Calculated properties

hydroxylated monoclinic HfO2(-111), with 2.3 terminal OH and 2.3 bridging OH per nm², reaction O-H* + SiH3Cl → O-SiH3* + HCl (first ligand exchange), simulation box cross-sectional area: 1.31 nm2 by rev-vdW-DF2//r2SCAN+rVV10 (remark: not checked against measurements) -> energy of adsorption of the unreacted species (exothermic taken as negative) -1.19 eV, net energy change from isolated reactants to isolated products at the most favorable site examined -0.21 eV
α-cristobalite SiO2(101) with 4.9 single silanols per nm², reaction O-H* + BH3 → O-BH2* + H2 (first ligand exchange), 1.63 nm² cell by HSE06-D3(BJ)//r2SCAN+rVV10 (remark: not checked against measurements) -> energy of adsorption of the unreacted species (exothermic taken as negative) -0.96 eV, energy of the separated products relative to the separated reactants -1.30 eV, ΔE_rxn from separated reactants to products still adsorbed on the surface -1.39 eV, ΔE for desorption of the volatile product 0.09 eV
H-terminated Si(110) (one H per surface Si atom), etch step (*Si)(*SiH)2SiBr + Br2(g) → (*Si)(*SiH)SiBr2 + *SiHBr (Br2 breaking the Si-Si chain bond), simulation box with 1.25 nm² in-plane area by RPBE//r2SCAN+rVV10 (remark: not checked against measurements) -> adsorption energy of the pre-reaction complex (negative if exothermic) 0.00 eV, reaction energy ΔE at the best site identified (product minus isolated reactants) 0.46 eV
NH2/NH-terminated β-Si3N4(0001) (6.0 NH2/nm², 6.0 NH/nm²), etch step (*N)2(*NH)Si(OH) + HCl(g) → (*N)2SiCl(OH)···*NH2 (HCl adding across the Si-N back bond (to *NH)), simulation box with 1.50 nm² in-plane area by rev-vdW-DF2//r2SCAN+rVV10 (remark: not checked against measurements; a proton is already shared or passed in the adsorbed state) -> adsorption energy of the pre-reaction complex (negative if exothermic) -0.91 eV
Ge(100)-(2×1), with one SH and one H on each dimer, and every SH on the same side of the row, reaction S-H* + WF6 → S-WF5* + HF (first ligand exchange), 1.28 nm² cell by r2SCAN+rVV10 (remark: not checked against measurements) -> precursor-state adsorption energy before reaction (negative = bound) -0.34 eV, overall reaction energy, from separated reactants to separated products 0.28 eV, reaction energy to the adsorbed product state, referenced to the separated reactants, before desorption 0.06 eV, energy cost of desorbing the gaseous product from the surface 0.22 eV
Si0.5Ge0.5(100)-(2×1), with one H on each dimer atom, etch step (*Ge)2(*SiH)Ge• + SF6(g) → (*Ge)2(*SiH)GeF + SF5(g) (the dangling bond taking F from SF6), 1.22 nm² cell by HSE06-D3(BJ)//r2SCAN+rVV10 (remark: not checked against measurements; one random arrangement of the alloy) -> adsorption energy of the pre-reaction complex (negative if exothermic) -0.25 eV, energy of the separated products relative to the separated reactants -0.44 eV, E(adsorbed products) − E(separated reactants) -0.74 eV, energy required to desorb the volatile reaction product 0.30 eV
diamond(100)-(2×1) with F on both atoms of every dimer, one each, etch step H(g) → H (on its neighbour C), with the surface's C-C parted (the first reaction of H• near the C-C back bond of (*C)2(*CF)CF), periodic surface cell, 1.01 nm² in area by rev-vdW-DF2//r2SCAN+rVV10 (remark: not checked against measurements) -> adsorption energy of the unreacted molecule (negative = exothermic) -0.04 eV, ΔE_rxn (separated reactants → product) 0.56 eV
hydroxylated Al2O3(0001) of the α phase, with 15.3 bridging OH groups per nm², reaction O-Ti(OiPr)3* + H2O → O-Ti(OH)(OiPr)2* + iPrOH (co-reactant's ligand exchange; following O-H* + Ti(OiPr)4 → O-Ti(OiPr)3* + iPrOH; the grafted Ti is bonded to one O and two OH of the surface), simulation box cross-sectional area: 1.37 nm2 by rev-vdW-DF2//r2SCAN+rVV10 (remark: not checked against measurements) -> energy of adsorption of the unreacted species (exothermic taken as negative) -0.74 eV, energy of the separated products relative to the separated reactants 0.31 eV, net energy change from isolated reactants to isolated products at the most favorable site examined 0.22 eV, ΔE_rxn from separated reactants to products still adsorbed on the surface -0.33 eV, ΔE for desorption of the volatile product 0.64 eV
clean (2×2)-reconstructed InAs(111)B surface, reaction HCl(g) → Cl* + H* (dissociative adsorption) at two atoms of one trimer (bare As and bare As), slab model with a 1.92 nm² lateral cell by ωB97M-V//r2SCAN+rVV10 (remark: not checked against measurements) -> precursor-state adsorption energy before reaction (negative = bound) -0.25 eV, reaction energy ΔE, separated reactants → product 1.13 eV, ΔE_rxn from the separated reactants to the product, at the most favourable site found 1.12 eV
NH2/H-terminated AlN(10-10), with one NH2 per surface Al and one H per surface N, reaction N-AlMe(OiPr)* + NH2 → N-Al(NH2)(OiPr)* + Me (ligand's substitution by a radical; following N-H* + AlMe2(OiPr) → N-AlMe(OiPr)* + CH4; the grafted Al is bonded to one N and one NH2 of the surface), slab model with a 0.93 nm² lateral cell by rev-vdW-DF2//r2SCAN+rVV10 (remark: not checked against measurements) -> precursor-state adsorption energy before reaction (negative = bound) -0.42 eV, overall reaction energy, from separated reactants to separated products -1.20 eV, reaction energy to the adsorbed product state, referenced to the separated reactants, before desorption -1.42 eV, energy cost of desorbing the gaseous product from the surface 0.22 eV
bare c(4×4)β-reconstructed GaAs(001) surface, reaction NH3(g) → NH2* + H* (dissociative adsorption) at the two atoms of one dimer (bare As and bare As), dimer located midway along its block, lateral cell area 1.28 nm² by r2SCAN+rVV10 (remark: not checked against measurements) -> precursor-state adsorption energy before reaction (negative = bound) -0.30 eV
hydroxylated β-Ga2O3(010), with 5.8 terminal OH and 5.8 bridging OH per nm², reaction O-H* + GaMe2Cl → O-GaMeCl* + CH4 (first ligand exchange), 1.37 nm² cell by rev-vdW-DF2//r2SCAN+rVV10 (remark: not checked against measurements) -> precursor-state adsorption energy before reaction (negative = bound) -1.35 eV, overall reaction energy, from separated reactants to separated products -1.36 eV, reaction energy for the lowest-energy site found, between separated reactants and separated products -2.07 eV, reaction energy to the adsorbed product state, referenced to the separated reactants, before desorption -1.46 eV, energy cost of desorbing the gaseous product from the surface 0.10 eV
clean GaN (10-10) facet, reaction NH2N(CH3)2(g) → NH2* + N(CH3)2* (dissociative adsorption; NH2 goes to the N atom and N(CH3)2 to the Ga atom) at two top atoms that face each other across a trough (bare Ga and bare N), slab model with a 1.32 nm² lateral cell by RPBE//r2SCAN+rVV10 (remark: not checked against measurements) -> precursor-state adsorption energy before reaction (negative = bound) -1.05 eV, reaction energy ΔE, separated reactants → product -0.33 eV